Formula  Space group  Case  Theory  Remark  Specific surface energy [J/m^2]  lab value
Ag2Cd  Immm  (010) surface, 8.3 Å film  optB88-vdW  -  1.10  -
Pb3SSe2  Immm  (010) surface, 12.1 Å film  r2SCAN+rVV10  doubtful: it includes the strain energy of another functional's geometry  0.32  -
PdNi2  Immm, #71  (100) surface, 4.0 Å thick  DFT-PBE  -  1.86  -
rock-salt LaSe  Fm-3m  (001) surface, 12.2 Å film  DFT-PBE  -  0.47  -
α-Ga2O3  R-3c  (0001) surface, 4.5 Å film  DFT-r2SCAN  -  1.34  -
In5GaAs6  Cm, #8  (010) surface, 6.5 Å thick  DFT-r2SCAN  doubtful: it includes the strain energy of another functional's geometry  0.63  -
ZnGeAs2  R3m  (11-20) surface, 6.0 Å film  DFT-r2SCAN  doubtful: it includes the strain energy of another functional's geometry  0.65  -
LiGaO2 (lithium gallate)  P4/mmm, #123  (110) surface, 8.5 Å thick  MACE-MPA-0 (machine-learned potential)  -  0.21  -
rutile tin dioxide  -  (001) surface, 8.1 Å thick  DFT-PBE  -  1.86  -
Au (gold)  -  (111) surface, 9.4 Å thick  PW91  doubtful: it includes the strain energy of another functional's geometry  0.68  Au (Fm-3m): mean surface energy 1.39 J/m² (at the melting point)
D022 tantalum trialuminide  I4/mmm, #139  (100) surface, 9.7 Å thick  PET-OMat-S (machine-learned potential)  -  1.95  -
MoRuN2  P63/mmc  (11-20) surface, 5.7 Å film  PET-OMat-S (machine-learned potential)  -  1.63  -
PtSn4  Ccce, #68  (001) surface, 12.8 Å thick  rev-vdW-DF2  doubtful: it includes the strain energy of another functional's geometry  0.82  -
ScGaAlN3  P3m1, #156  (11-20) surface, 6.4 Å thick  DFT-PBE  doubtful: it includes the strain energy of another functional's geometry  1.53  -
MgAs2O6  P4_2/mnm, #136  (100) surface, 6.7 Å thick  DFT-r2SCAN  doubtful: it includes the strain energy of another functional's geometry  0.69  -
Pt3Au2Cu  C2/m, #12  (100) surface, 4.2 Å thick  MACE-MPA-0 (machine-learned potential)  -  1.45  -